Computed values

When gaseous MoO(NH2)⁻ (triplet, anion of: amidooxomolybdenum) is calculated with r2SCAN-D4//ωB97X-D3(BJ) (remark: the singlet is spin-contaminated, so the true gap is probably about twice this), the electronic energy difference (singlet minus triplet) is 0.12 eV.